With r2SCAN meta-GGA, we obtain for an In atom (bonded to 6 O; 3.94 Å from the defect) at an O vacancy (charge 0; the missing O was bonded to 2 In and 1 Ga; nearest metals In at 2.4 Å, In at 2.5 Å, Ga at 3.1 Å, Ga at 3.4 Å and In at 3.5 Å) in low-density amorphous structure of InGaZnO4 at 5.24 grams per cubic centimetre (remark: not checked against measurements; a learned potential made the glass; with the core hole its sign may differ) an initial-state ΔBE(In 1s) vs. the In mean in the defect-free film of 0.12 eV and an initial-state indium 1s core-electron binding energy minus that of the same atom without the defect of 0.11 eV.

With r2SCAN meta-GGA, we obtain for an In atom (bonded to 5 O; 2.75 Å from the defect) at interstitial H (charge +1; as a hydroxyl; nearest metals In at 2.7 Å, In at 2.8 Å, In at 3.1 Å, In at 3.2 Å and In at 3.2 Å) in amorphous form of In2O3 (remark: not checked against measurements; a learned potential made the glass; includes a lasting rearrangement of the glass; without the cell's charged background, about 0.2 eV higher per unit of positive charge; with the core hole its sign may differ) an initial-state ΔBE(In 1s) vs. the In mean in the defect-free film of 0.07 eV and an initial-state indium 1s core-electron binding energy minus that of the same atom without the defect of 0.03 eV.

With r2SCAN meta-GGA, we obtain for an In atom (bonded to 6 O; 3.28 Å from the defect) at interstitial H (charge -1; as H on metal; nearest metals In at 1.8 Å, In at 2.6 Å, In at 2.7 Å, In at 3.0 Å and In at 3.1 Å) in amorphous indium zinc oxide with an atomic In:Zn ratio of 5:1 (remark: not checked against measurements; a learned potential made the glass; usually not the lowest form at this charge; without the cell's charged background, about 0.2 eV higher per unit of positive charge; with the core hole its sign may differ) an initial-state ΔBE(In 1s) vs. the In mean in the defect-free film of -0.37 eV and an initial-state indium 1s core-electron binding energy minus that of the same atom without the defect of 0.06 eV.